compound, space group, case, theory, result, measured
ZnAlAsS, R3m, -, r²SCAN+rVV10, "r2SCAN phonon thermal conductivity in the a direction at 300 K from Boltzmann transport theory 19.67 W/mK; phonon thermal conductivity along b at 300 K from r²SCAN Boltzmann transport calculations 19.67 W/mK; c-axis phonon thermal conductivity κ_ph at T = 300 K (Boltzmann transport equation, r²SCAN meta-GGA) 18.41 W/mK; phonon mean-free-path at a normalised accumulated thermal conductivity of 0.5 at 300 K (Peierls–Boltzmann equation, r²SCAN) 191.1 nm; r2SCAN-BTE orientationally averaged lattice thermal conductivity at 300 K in the isotopically pure limit 19.87 W/mK; τ_4ph⁻¹/τ_tot⁻¹ for heat-carrying modes (r2SCAN-BTE, T = 300 K) 11.6 %", -
Zr4ScN4, "I4/m, tetragonal", (0 0 1) face, r2SCAN, work function 2.60 eV, -
InSbTe3, "Cmc21, orthorhombic", -, r²SCAN+rVV10, heat of formation -0.25 eV per atom, -
CuZr4P, "P4/mcc, tetragonal", -, "phonons alone in r²SCAN, at 300 K", "electron MFP at 300 K (r²SCAN, incl. SOC correction if any) 3.0 nm; electron-phonon resistivity ρ_e-ph at T = 300 K 64.90 μΩ-cm", -
CuCaSF, "P4/nmm, tetragonal", -, "a model fitted to full electron-phonon transport (PBEsol, on bands fitted to HSE06's)", "maximum n-type power factor (direction-averaged, from a model fitted to full matrix elements) 2.2 μW/(cm K²)", -
Ruddlesden-Popper ZrBa2O4, "I4/mmm, tetragonal", -, r²SCANh, computed E_g^dir 4.63 eV; mass density 6.06 g/cm³; E_compound − E_competing phases -9 meV/atom, -
corundum-type In2O3, -, -, r2SCAN, "r2SCAN phonon thermal conductivity in the a direction at 300 K from Boltzmann transport theory 16.04 W/mK; phonon thermal conductivity along b at 300 K from r²SCAN Boltzmann transport calculations 16.04 W/mK; c-axis phonon thermal conductivity κ_ph at T = 300 K (Boltzmann transport equation, r²SCAN meta-GGA) 16.08 W/mK; phonon mean-free-path at a normalised accumulated thermal conductivity of 0.5 at 300 K (Peierls–Boltzmann equation, r²SCAN) 113.8 nm; r2SCAN-BTE orientationally averaged lattice thermal conductivity at 300 K in the isotopically pure limit 16.06 W/mK; τ_4ph⁻¹/τ_tot⁻¹ for heat-carrying modes (r2SCAN-BTE, T = 300 K) 4.0 %", "In2O3 (Ia-3): thermal conductivity = 10 W/(m K) (ceramic, 298 K, approximate value), thermal conductivity = 10 W/(m K) (300 K)"
SrLa3Te4, Cmmm, -, r²SCAN+rVV10, net magnetic moment μ 0.00 μB per atom, -